DFT results

Q: What does ωB97M-V/SMD//B3LYP-D4 give for the aqueous cleavage of the Ga-O bond of Ga(OH)2(H2O)-OSi(OH)3 (a cluster model of a silicate of Ga) by HF (3 further explicit waters, etchant at 1 mol/L, a path on which the metal first binds the new group) (remark: this method missed its lab check; includes the metal's uptake of water; the metal may hold too few waters; forms with a further bridge, which can be much lower, were left out)?
A: The ΔE_el(separated reactants → product complex) is -90.2 kJ/mol.

Q: What does LAK on r2SCAN geometries give for an O atom (bonded to 2 In and 2 Zn; 3.49 Å from the defect) at an O vacancy (charge 0; the missing O was bonded to 1 In and 2 Zn; nearest metals Zn at 1.7 Å, In at 1.8 Å, Zn at 2.4 Å, In at 3.5 Å and In at 3.5 Å) in amorphous indium zinc oxide with an atomic In:Zn ratio of 2:1 (remark: such values missed their lab check; a learned potential made the glass; includes a lasting rearrangement of the glass)?
A: The ¹⁷O quadrupolar coupling constant C_Q is -1.62 MHz.

Q: What does r2SCAN+rVV10 give for the band of the O-H stretch of hydrogen-bonded OH bonded to Ga and In (one mode per cell) at the reacting site before the step O-SiH2(NHtBu)* + H2O → O-SiH2(OH)* + tBuNH2 (earlier: SiH2(NHtBu)2 binds at O-H and loses NHtBu as tBuNH2) on amorphous InGaZnO4 with 6.9 OH per nm² (1.2 nm² cell) (remark: such values missed their lab check in r2SCAN+rVV10; one small patch, and a learned potential made the glass; rough for a hydrogen-bonded group)?
A: The anharmonic wavenumber ν̃_anh (Morse approximation) is 2923 cm⁻¹.

Q: What does DFT (PBEsol) give for cluster of 5 Mn atoms on Pt(111) (non-reacted adsorption configuration) (remark: the same calculation in r2SCAN+rVV10 missed its lab check)?
A: The flat-lying to heaped or upright conversion energy is 1.46 eV.